First-principles data

monoclinic C7H4N4O3Zn [P2_1/c, no. 14] was studied in r²SCAN+rVV10, where its energy separation between the two highest valence bands equals 0.00 eV.
Within r²SCAN, orthorhombic CuScSnSeS2 [Cmcm, no. 63] is found to have an energy separation between the two highest valence bands of 0.00 eV.
Na3Nd2DySe6 [C2/m] was studied in r²SCAN+rVV10, where its energy separation between the two highest valence bands equals 0.00 eV.
Within r²SCAN+rVV10, rhombohedral TlErTe2 [R-3m, no. 166] is found to have an energy separation between the two highest valence bands of 0.91 eV.
Within r²SCAN, monoclinic NaHg2AlF8 [C2/m, no. 12] is found to have an energy separation between the two highest valence bands of 0.21 eV.
Within r²SCAN+rVV10, KNa2PSe4 [P-421c] is found to have an energy separation between the two highest valence bands of 0.07 eV.
Within r²SCAN, Ba2As2TeO9 [P-1] is found to have an energy separation between the two highest valence bands of 0.05 eV.
Within r²SCAN+rVV10, hexagonal ZnPo [P6_3mc, no. 186] is found to have an energy separation between the two highest valence bands of 0.00 eV.
Within r²SCAN, AgBiSF2 [Cmcm] is found to have an energy separation between the two highest valence bands of 0.44 eV.
orthorhombic Sr3H5Br [Cmcm, no. 63] was studied in r²SCAN, where its energy separation between the two highest valence bands equals 0.61 eV.
Within r²SCAN+rVV10, monoclinic Rb2SrSn2S4 [C2/m, no. 12] is found to have an energy separation between the two highest valence bands of 1.40 eV.
Within r²SCAN, CaB2S4 [Cc] is found to have an energy separation between the two highest valence bands of 0.25 eV.
Within r²SCAN+rVV10, monoclinic InIBr [C2, no. 5] is found to have an energy separation between the two highest valence bands of 0.68 eV.
tetragonal ZrTi2Pd4Sb4 [I-42m, no. 121] was studied in r²SCAN, where its energy separation between the two highest valence bands equals 0.00 eV.
Within r²SCAN+rVV10, monoclinic C7H4BClF3KO [P2_1/c, no. 14] is found to have an energy separation between the two highest valence bands of 0.00 eV.
Within r²SCAN+rVV10, SbCl2F5 [P-1] is found to have an energy separation between the two highest valence bands of 0.02 eV.
orthorhombic BaGeSe3 [Cmce, no. 64] was studied in r²SCAN+rVV10, where its energy separation between the two highest valence bands equals 0.02 eV.
Within r²SCAN+rVV10, Cs2KNbTe4 [I-42m] is found to have an energy separation between the two highest valence bands of 0.00 eV.
trigonal SrPdV2O8 [P-3m1, no. 164] was studied in r²SCAN, where its energy separation between the two highest valence bands equals 0.07 eV.
rhombohedral KBiIn2Cl6 [R3, no. 146] was studied in r²SCAN+rVV10, where its energy separation between the two highest valence bands equals 0.15 eV.
tetragonal K2TlZn2F7 [I4/mmm, no. 139] was studied in r²SCAN, where its energy separation between the two highest valence bands equals 0.50 eV.
Co2Ge3Se3 [R-3] was studied in r²SCAN, where its energy separation between the two highest valence bands equals 0.60 eV.
cubic Rb2CeUO6 [Fm-3m, no. 225] was studied in r²SCAN, where its energy separation between the two highest valence bands equals 0.00 eV.
Within r²SCAN+rVV10, monoclinic Ga2ZrBr6 [P2_1/c, no. 14] is found to have an energy separation between the two highest valence bands of 0.00 eV.
orthorhombic Li4CuNBr2 [Immm, no. 71] was studied in r²SCAN, where its energy separation between the two highest valence bands equals 0.00 eV.
Within r²SCAN, tetragonal NaAgF4 [I4/mcm, no. 140] is found to have an energy separation between the two highest valence bands of 0.07 eV.
monoclinic CuPO4 [C2/c, no. 15] was studied in r²SCAN, where its energy separation between the two highest valence bands equals 0.04 eV.
monoclinic C12H14N2O2S4 [P2_1/c, no. 14] was studied in r²SCAN+rVV10, where its energy separation between the two highest valence bands equals 0.00 eV.
rhombohedral Fr3Rb2AuSb2 [R-3m, no. 166] was studied in r²SCAN+rVV10, where its energy separation between the two highest valence bands equals 0.00 eV.
post-perovskite NaZnF3 [Cmcm, no. 63] was studied in r²SCAN, where its energy separation between the two highest valence bands equals 0.16 eV.
Within r²SCAN+rVV10, KAgZrTe3 [P21/m] is found to have an energy separation between the two highest valence bands of 0.22 eV.
Zn2SiO4 phase III was studied in r²SCAN, where its energy separation between the two highest valence bands equals 0.09 eV.